DFT results

r2SCAN meta-GGA run on KHg₂Cl₅ (Immm) finished: mean atomic volume = 26 Å3/atom
DFT (PBEsol) run on Fe₁₃Ge₃ (Pm3̄m), uniaxial strain ε = -3% along [111] (remark: doubtful) finished: E_strained − E_unstrained = 12.10 meV per atom
SG4 run on Pb₃Zn₄Te₇ (Cm) (remark: doubtful: it includes the strain energy of another functional's geometry) finished: formation enthalpy = -0.2 eV/atom
r2SCAN meta-GGA run on Rh₇Ni₂ (P3̄1m) finished: calculated energy band gap = 0.0 eV